DFT results

* gaseous WF2Cl3⁺, cation of: trichlorodifluorotungsten: ωB97M-V//ωB97X-D3(BJ) 2S+1 (ground state) 1
* yttrium-doped wurtzite Al0.75Sc0.25N (8.33% of cation sites), (0001) film at -2% biaxial strain, one quasi-random Al32Sc12Y4N48 cell: r2SCAN+rVV10 (remark: not checked against measurements) longitudinal acoustic velocity along c (open circuit) 8.99 km/s
* hydroxylated monoclinic HfO2(001) surface (7.6 bridging OH/nm²), Mo atom (in ClMoO2; bonded to 2 O and Cl, and to 3 O of the surface) of the adsorbed product of the step O-H* + MoO2Cl2 → O-MoO2Cl* + HCl, coverage 0.95 per nm²: HSE06 ΔSCF on r2SCAN+rVV10 geometries (remark: its lab check passed, but had no case like this; its calibration, in a metal, may not carry over; the product may have lower forms; less sure, as electrons probably drifted into a level that the hole pulls down; functionals disagree widely; less sure for a transition metal in a compound) Mo 3d5/2 binding energy (referenced to the vacuum level of the adsorbate-free surface, calibrated to one measured line) 238.41 eV
* amorphous ZrO2 on amorphous SiO2, O atom (bonded to 4 Zr at 2.05 to 2.57 Å; 4.8 Å into the amorphous ZrO2 from the interface) in a stack: HSE06 ΔSCF (remark: atoms' shifts narrowly missed their lab check; one small model of the interface) O 1s core-electron binding energy shift (ΔCEBE), with the a-ZrO2 interior average set to zero -0.02 eV
* bare Cu(111) slab, Al atom (in C3H11AlN; bonded to 2 H and N, and to 3 Cu of the surface) of reacted AlH3(NMe3) (split into C3H11AlN (on Cu) and H (on Cu)), coverage 1.14 per nm²: PBEsol ΔSCF on r2SCAN+rVV10 geometries (remark: its lab check passed, but had no case like this; its calibration, in a metal, may not carry over; other products may be lower) Al 2p3/2 binding energy (referenced to the Fermi level, calibrated to one measured line) 72.94 eV
* isolated neutral Al–Sb atom pair, lowest electronic state found, relative to the separate atoms: scalar-relativistic r2SCAN (remark: not checked against measurements) potential energy of interaction with the atoms 0.6 Å apart 735.6 eV, potential energy of interaction with the atoms 0.7 Å apart 456.0 eV, potential energy of interaction with the atoms 0.8 Å apart 280.1 eV, potential energy of interaction with the atoms 0.9 Å apart 172.8 eV, potential energy of interaction with the atoms 1 Å apart 109.3 eV, potential energy of interaction with the atoms 1.1 Å apart 71.18 eV
* InGaZnO4 in a low-density amorphous state at 5.53 g/cm³, Zn atom (bonded to 4 O; 3.42 Å from the defect) at interstitial H (charge +1; as a hydroxyl; nearest metals Zn at 2.6 Å, In at 2.7 Å, In at 2.8 Å, Ga at 3.2 Å and Ga at 3.2 Å): HSE06 on r2SCAN geometries (remark: such values missed their lab check; a learned potential made the glass; includes a lasting rearrangement of the glass) C_Q (e²qQ/h) of ⁶⁷Zn 39.3 MHz
* SiICH2CHCH2* → CH2CHCH2* + SiI* step on the Si-terminated IrSi(011) surface, indexed with b < a < c: rev-vdW-DF2 breaking C-Si bond distance at the TS 2.49 Å, magnitude of the imaginary frequency at the transition state in the rigid-slab approximation 114 cm⁻¹, total net Bader charge of the adsorbed species in the TS geometry -0.28 e, ZPE correction to the forward barrier -0.04 eV
* structurally distorted (100)-oriented cubic TaN with a bare surface, Si atom (in SiH2; bonded to 2 H, and to N and 2 Ta of the surface) of reacted trisilylamine (split into SiH2 (on N and Ta), 3 × H (on Ta) and H4NSi2 (on N and Ta)), coverage 0.65 per nm²: PBEsol ΔSCF on r2SCAN+rVV10 geometries (remark: its lab check passed, but had no case like this; the thin slab distorts; the surface is metastable, as it has a lower form; the slab is probably too thin, so it may be 0.4 eV off; other products may be lower) Si 2p3/2 binding energy (referenced to the Fermi level, calibrated to one measured line) 100.33 eV
* the gas-phase reaction BCl2(OtBu) → BCl(OtBu) + Cl: a collision-limit estimate on PBE0-D3(BJ) (remark: not checked against measurements) log10 of an upper bound on the high-pressure rate constant in s⁻¹ at 200 °C -36.0, log10 of an upper bound on the high-pressure rate constant in s⁻¹ at 300 °C -26.6, log10 of an upper bound on the high-pressure rate constant in s⁻¹ at 400 °C -20.1
* alpha-quartz SiO2 (space group P3221), Ag on Si's site, charge -2, spin 1/2, about C2 symmetry, nucleus: O with 1 Si at 1.56 Å and 1 Ag at 1.99 Å, 1.99 Å from the atom with the most spin, mean of 2 alike: PBEsol on HSE06 geometries ¹⁷O isotropic hyperfine coupling constant -26.2 MHz, uniaxial hyperfine constant b of the oxygen-17 nucleus (A∥ = a + 2b) -18.4 MHz, net unpaired spin inside the atomic Voronoi polyhedron 0.117 electrons
* gas-phase dissociation Mo(SiMe3)F5⁻ (in loosely held pieces) → MoF5⁻ + SiMe3: ωB97M-V//ωB97X-D3(BJ) (remark: not checked against measurements; spin-contaminated; lacks the spin-orbit correction) energy change on dissociation at 0 K 2.10 eV
* tetragonal HfSiO4 (space group I4_1/amd), Si-on-Hf antisite, charge +1, spin 1/2, about C1 symmetry, nucleus: Si with 4 O at 1.57 to 1.67 Å, 1.67 Å from the atom with the most spin: r2SCAN on HSE06 geometries (remark: a lower, rearranged state exists; the isotropic part lacks core polarization) Si-29 contact hyperfine constant 29.5 MHz, silicon-29 dipolar hyperfine coupling constant (A∥ − A_iso)/2 -0.52 MHz
* Rh (space group Fm-3m), in shear on (111) along [11-2], other stresses relaxed: r2SCAN ε_⊥ (normal to the slip plane) at shear strain γ = 1.4% 0.0 %, ε_⊥ (normal to the slip plane) at shear strain γ = 3.5% 0.1 %, ε_⊥ (normal to the slip plane) at shear strain γ = 7% 0.4 %, ε_⊥ (normal to the slip plane) at shear strain γ = 10.5% 0.8 %, ε_⊥ (normal to the slip plane) at shear strain γ = 12.2% 1.1 %, ε_⊥ (normal to the slip plane) at shear strain γ = 14% 1.5 %
* Si-doped Ge (Fd-3m, 6.8×10²⁰ cm⁻³, 1.56 at.% substitutional Si), periodic array of neutral dopants, at the undoped r2SCAN lattice, no spin-orbit coupling, conduction band edge taken at L: HSE06 on r2SCAN geometries (remark: not checked against measurements) position of the Γ conduction-band minimum relative to E_c before doping -0.042 eV, shift of the Γ-point conduction band valley relative to E_C after doping 0.019 eV, energy of the Δ valley (0.81 of the way from Γ to X) above the conduction band minimum in the undoped host 0.322 eV, doping-induced shift of the conduction band valley at 0.81 of the way from Γ to X relative to the band edge -0.012 eV
* an O vacancy near the interface of amorphous Al2O3 on amorphous In3GaZn2O8, 0.4 Å into the amorphous Al2O3 from interface 1, at a site bonded to 3 Al: HSE06 (remark: one site in one model; not converged with the cell's size; a lower structure may be missing; this method missed its lab check) effective correlation energy U_eff at charge state +1 -2.23 eV
* perovskite-structured LaScO3, (001) film at +3% biaxial strain, space group P21/m, pseudocubic axes a ≤ b: PBEsol (remark: the same calculation in r2SCAN+rVV10 missed its lab check; r2SCAN+rVV10 missed a lab check of how strain shifts anatase's soft mode) frequency of the a-polarised soft phonon 94 cm⁻¹, ω_soft (E ∥ b) 116 cm⁻¹, frequency of the soft mode polarized along c 142 cm⁻¹, soft-mode fraction of the ionic dielectric constant along a 0.11, relative contribution of the soft mode to the lattice dielectric constant along b 0.54, ratio of the soft-mode dielectric strength to the ionic permittivity along c 0.11
* heavily doped GaAs (F-43m) with 3.12% substitution of Ga by Cd ([Cd] = 6.9×10²⁰ cm⁻³), periodic array of neutral dopants, at the undoped r2SCAN lattice, no spin-orbit coupling: LAK on r2SCAN geometries (remark: not checked against measurements) hole–dopant coupling strength (RMS matrix element × cell volume, Δk = 0.55 Å⁻¹, 0.27 eV from the VBM) 84 eV Å³
* CH2N* → CH2* + N* on Co/Si-terminated CoSi(100): optB88-vdW//rev-vdW-DF2 (remark: the same calculation in rev-vdW-DF2 missed its lab check) forward barrier E_a,fwd, referenced to the adsorbed reactant 1.40 eV
* cubic RhAl (space group Pm-3m), slip along [001] on the (100) plane: PBEsol on r2SCAN geometries (remark: not checked against measurements) unstable stacking fault energy γ_usf with relaxation only normal to the slip plane 1659 mJ/m²
* Pt in place of one Mo atom 4.6 Å below the Mo(100) surface: rev-vdW-DF2 (remark: this method missed its lab check on pure metals) Pt-for-Mo substitution energy vs. solid platinum and molybdenum 0.15 eV
* cubic Si (space group Fd-3m), Frank partial at the edge of a vacancy-type faulted loop, Burgers vector 1/3⟨111⟩, line along ⟨110⟩, fault plane (111), lowest core structure found, dipole array with cores 16 Å apart: r2SCAN (remark: the same calculation in HSE06 missed its lab check) E_HOMO − E_VBM(bulk) over both dislocation cores, with bulk E_g = 0.77 eV 0.06 eV, LUMO energy above the bulk valence-band edge, both cores considered, with a bulk bandgap of 0.77 eV 0.38 eV
* 2H-WS2 (P63/mmc) with Ta on 4.17% of the W sites (7.7×10²⁰ cm⁻³), bulk layered crystal, periodic array of neutral dopants, at the undoped r2SCAN+rVV10 lattice, no spin-orbit coupling: HSE06 on r2SCAN+rVV10 geometries (remark: this method missed its lab check) theoretical carrier-induced bandgap shift at matched hole density (undoped host, uniform neutralising background) -0.039 eV, optical effective mass of the undoped host with the same number of holes in a jellium background 0.720 m₀, unscreened plasma frequency ħω_p (undoped host, same hole density, compensating jellium) 1.21 eV
* amorphous In-Ga-Zn oxide (In:Ga:Zn = 5:1:6), O atom (bonded to 2 In and 1 Zn; 2.90 Å from the defect) at interstitial H (charge +1; as a hydroxyl; nearest metals Zn at 2.3 Å, Zn at 2.5 Å, In at 2.5 Å, In at 2.7 Å and In at 2.9 Å): HSE06 on r2SCAN geometries (remark: such values missed their lab check; a learned potential made the glass) nuclear quadrupole coupling constant C_Q of ¹⁷O 5.33 MHz